Computed values

Q: What does DFT-PBE give for the (010) surface of GaAlSb2 (space group Cm) (11.2 Å film)?
A: The DOS near E_F (about ±0.2 eV) is 0.301 states/eV per atom.

Q: What does DFT-PBEsol give for the (11-20) surface of L11 CuNi (space group R-3m) (7.4 Å film)?
A: The DOS near E_F (about ±0.2 eV) is 1.224 states/eV per atom.

Q: What does DFT-PBE give for the ullmannite-type PdSbSe(001) surface (t_film = 12.6 Å)?
A: The DOS near E_F (about ±0.2 eV) is 0.341 states/eV per atom.

Task: estimate the DFT-PBE result for the tetragonal Ti2Ag(001) surface (space group I4/mmm) (t_film = 11.9 Å).
Answer: DOS near E_F (about ±0.2 eV) 1.702 states/eV per atom

Task: estimate the DFT-PBE result for the (100) surface of VW3Ge2Si6 (space group C2/m) (3.9 Å film).
Answer: DOS near E_F (about ±0.2 eV) 1.025 states/eV per atom

Task: estimate the DFT-PBEsol result for the tetragonal CaLi2(100) surface (space group I4/mmm) (t_film = 17.1 Å).
Answer: DOS near E_F (about ±0.2 eV) 0.825 states/eV per atom

Task: estimate the DFT-PBE result for a (11-20) film of MnSb (about 8 Å thick).
Answer: DOS near E_F (about ±0.2 eV) 0.646 states/eV per atom, spin polarization near E_F -8.52 % and largest on-site spin moment 3.378 μ_B

Task: estimate the DFT-PBE result for the orthorhombic Ag2CuSn(100) surface (space group Pmn2_1) (t_film = 4.6 Å).
Answer: DOS near E_F (about ±0.2 eV) 0.497 states/eV per atom